Calculated properties

formula & symmetry & functional & remark & enthalpy of mixing ΔH_mix from the I4/mmm end members Sr6AgIn and Sr6AgMg [meV/atom] \\
\hline
InMgAg2Sr12 & Cmmm & optPBE-vdW & doubtful: it includes the strain energy of another functional's geometry & -0.698 \\